{"compound": "Zr3ZnN", "space_group": "Pm-3m", "system": "on the lattice of Ti3ZnN", "method": "GGA-PBEsol", "density of states N(E) averaged over approximately E_F ± 0.2 eV [states/eV per atom]": 0.460, "orientationally averaged unscreened plasma frequency [eV]": 4.342, "mean ρ_0 × λ over crystal directions [10⁻¹⁶ Ω m²]": 12.95}
{"compound": "Cu2CdSnSTe3", "space_group": "Cm, monoclinic", "system": "external pressure of 2 GPa", "method": "HISS+SOC", "calculated minimum direct band gap [eV]": 1.131}